Calculated properties

crystal, system, method, remark, net Ir loading per cycle at T = 400 °C [atoms/nm²]
Ir growth on Ir(211) by thermal ALD with alternating Ir(C2H4)2Cp and O2 pulses, "doses: 10 Pa for 2 s then 100 Pa for 10 s, with 5 s purges", a mean-field microkinetic model on rev-vdW-DF2 (worse than guessing on published processes), "this model missed its lab check; every site acts as a step edge in the model; the precursor already loosens a ligand as it lands; the model has no sink for the precursor's carbon, so any that stays limits growth; crowding rests on a rough rule; etching; that may be false, as this functional puts deposition too far uphill; the outcome rests on a by-product's vapour pressure, which is very unsure; etching may be this functional's error", -2.8